Zn3GaAlS6 [R3m, no. 160]
functional: rVV10
ΔEf: -0.89 eV/atom

B3GaAs4 [P3m1, no. 156]
functional: SevenNet-0 (machine-learned potential)
ΔEf: 0.00 eV/atom

Rb2BiIO6 [Fm-3m, no. 225]
functional: hybrid DFT (HSE06)
remark: doubtful: two programs disagree under PBEsol
ΔEf: -1.03 eV/atom

BaCa2As2 [P-3m1, no. 164]
functional: SCAN
remark: doubtful: it includes the strain energy of another functional's geometry
ΔEf: -1.37 eV/atom

TiSn2C3 [P63mc, no. 186]
functional: DFT (r2SCAN)
ΔEf: 0.38 eV/atom

Mg2LiInSe4 [Cm, no. 8]
functional: PET-MAD-S 1.6 (machine-learned potential)
ΔEf: -1.24 eV/atom

Ag9Li [P4/mmm, no. 123]
functional: r2SCAN+SOC
ΔEf: -0.03 eV/atom

ordered TaWSe3Te0.5S0.5 [Cm, no. 8]
functional: PET-OMat-S (machine-learned potential)
remark: doubtful: it includes the strain energy of another functional's geometry
ΔEf: -0.64 eV/atom

CuAu-ordered CuInTe2
functional: WC
remark: doubtful: it includes the strain energy of another functional's geometry
ΔEf: -0.20 eV/atom
observed: CuInTe2 (I-42d): formation enthalpy = -107.1 kJ/mol

SnAs2Se4 [R-3m, no. 166]
functional: r2SCAN+rVV10
ΔEf: -0.17 eV/atom

Pt2Co4AlGa5 [I4/mmm]
functional: optPBE-vdW
ΔEf: -0.36 eV/atom

ZnInGaHfN4 [Pm, no. 6]
functional: DFT (r2SCAN)
remark: doubtful: two programs disagree under PBEsol
ΔEf: -0.65 eV/atom